| Compound | Symmetry | Method | Result |
|---|---|---|---|
| GaInMg | F-43m | DFT (r2SCAN) | interband ε2 (0.5 eV) 12; interband ε2 (0.75 eV) 5.1; interband ε2 (1 eV) 34; interband ε2 (1.25 eV) 28; interband ε2 (1.5 eV) 27; interband ε2 (2 eV) 32 |
| MnPbCl6 | C2/c | r²SCAN+U+rVV10 | sizes of spin moments (with spin-orbit coupling, Mn) 3.14 μB; net spin moment (with spin-orbit coupling) 3.00 μB per formula unit |
| Sr2CrSnO6 | C2/m | r²SCAN+U | hole mass (at 9° from the normal to the bc plane) 2.5 m_e; hole mass (along b) 2.5 m_e; hole mass (at 9° from c) 4.3 m_e |
| Rh5NiMg4 | P4/mmm | DFT (r2SCAN) | unscreened plasma energy of free electrons 5.67 eV; least unscreened plasma energy over polarisations 4.33 eV; lowest plasmon 14.95 eV; plasmonic quality −ε1/ε2 at 633 nm 0.43; sunlight absorbed by an opaque piece 32 %; daylight through a 10 nm film 27 % |